First-principles data

## Hf3TaSb4 (R3)
DFT-r2SCAN results
remark: doubtful
energy of mixing from HfSb and TaSb in the P213 structure: -3.273 meV/atom